First-principles data

1. SrPtCuAl5(0 1 0) surface (space group Imm2, #44), 14.6 Å thick film: DFT-r2SCAN surface energy per unit area 1.31 J/m^2
2. K2Li2PbO4 (space group C2/m): DFT-HSE06 formation enthalpy -1.46 eV per atom
3. MgSbAs (space group Cmc21, #36): PET-OMAD-S (machine-learned potential) vt (polycrystal) 2.170 km s⁻¹, ΘD (elastic) 248.1 K
4. Ag2InSe2S(0 1 0) surface (space group Cc, #9), 6.2 Å thick film: DFT (LDA) calculated band gap 0.00 eV
5. WMoS4 (space group Pc, #7), two-dimensional crystal, 1 layer thick: rev-vdW-DF2 formation enthalpy -0.94 eV per atom
6. V5Ge (space group Cmmm), (010) surface, 18.4 Å film: optB88-vdW (remark: doubtful: it includes the strain energy of another functional's geometry) surface energy per unit area 3.09 J/m^2
7. Mg5Ni (space group P4/mmm): BLYP calculated band gap 0.00 eV
8. Fe2GeSi(1 1 0) surface (space group P4/mmm, #123), 3.9 Å thick film: DFT-PBEsol mean nearest-neighbour distance 2.372 angstrom, extent of the slab's atomic coordinates along the surface normal 2.601 angstrom, smallest interatomic separation 2.346 angstrom
9. RuRh4Al5 (space group P4/mmm): optB86b-vdW electronic density of states near the Fermi level (within about 0.4 eV) 0.274 states/eV per atom
10. BaAgTeF (space group P4/nmm, #129), Zn_Ag center, sublattice concentration 1/8: DFT-r2SCAN ΔE_sub 1.26 eV
11. Ca4AgCuN2(1 1 0) surface (space group Amm2, #38), 5.7 Å thick film: MACE-MPA-0 (machine-learned potential) surface energy per unit area 0.80 J/m^2
12. SrAl4O7 (space group C2/c), Mo substituting for Sr, 1 in 4: DFT-HSE06 calculated widest DOS gap near the Fermi level EF 3.398 eV, calculated E_LUMO − E_HOMO 3.398 eV, M_tot per cell 4 Bohr magnetons, maximum spin magnetic moment on a single atom 2.631 Bohr magnetons; vs experiment: SrAl4O7 (C2/c): optical gap 5.11 eV (powder, doped with 15% Dy3+, combustion synthesis, UV absorption)
13. La3Ga5SnO14 (space group P321, #150), Ge_Ga center (site 2 of 2), sublattice concentration 1/10: DFT-r2SCAN unit-cell edge length a 8.310 angstrom, c-axis length 5.174 angstrom, mean dopant–neighbour distance over the 4 closest atoms 1.777 angstrom, per-atom volume change ΔV/V0 0.685 %
14. Au2AgZn4 (space group R-3m): r2SCAN+SOC cell volume per atom 16.5 Å^3/atom
15. Sn5S6Se4 (space group P-3m1, #164), neutral V_S center (site 1 of 3), vs. pure elements, 45 atoms/cell: HSE06+D3(BJ) (remark: doubtful: it includes the strain energy of another functional's geometry) formation enthalpy 1.85 eV
16. InGa2AlN2P2 (space group P1): DFT-r2SCAN mean Ga NN distance 2.038 angstrom
17. TaPd9Ga2 (space group P4/mmm, #123), neutral V_Pd center (site 4 of 4), vs. pure elements, 48 atoms/cell: PET-OMAD-S (machine-learned potential) formation enthalpy 1.98 eV
18. Mg2ZnCdS4 (space group Cm): DFT-PBEsol ρ 3.316 g/cm^3, mean nearest-neighbour distance 2.393 angstrom, unit-cell edge length a 13.22 angstrom, lattice constant b 3.970 angstrom, c-axis length 6.872 angstrom, conventional unit-cell parameter β 100.1 degrees
19. Ni2CuBi4 (space group P21/m, #11), Ag_Cu center, sublattice concentration 1/4: HISS electronic density of states near the Fermi level (within about 0.4 eV) 0.267 states/eV per atom
20. AgRhGeS4 (space group Imma, #74), neutral V_Ge center, 28-atom supercell: r2SCAN+rVV10 maximum spin magnetic moment on a single atom 0.405 Bohr magnetons
21. La2IrGe3 (space group P6/mmm), Cu substituting for Ir, 1 in 4: r2SCAN+D3(BJ)+SOC electronic density of states near the Fermi level (within about 0.4 eV) 0.419 states/eV per atom
22. Hf2NiGe2(0 0 1) surface (space group C2/m, #12), 8.5 Å thick film: DFT-PBEsol E_vac − EF 3.97 eV
23. CoRuP2(0 0 1) surface (space group P21/m, #11), 17.3 Å thick film: DFT-r2SCAN surface energy per unit area 1.69 J/m^2
24. PbFe2P4O14 (space group P-1), N substituting for O (site 1 of 7), 1 in 28: DFT-r2SCAN (remark: not the ground state) calculated widest DOS gap near the Fermi level EF 1.131 eV, calculated E_LUMO − E_HOMO 1.131 eV